First-principles data

1. cubic NaPrTe2 (space group No. 227), Mg_Na, in the growth that favours it most: r²SCAN+rVV10 with HSE06 band edges defect formation energy at the valence band maximum (q = +1) -1.03 eV, defect formation energy at the valence band maximum (q = 0) 0.57 eV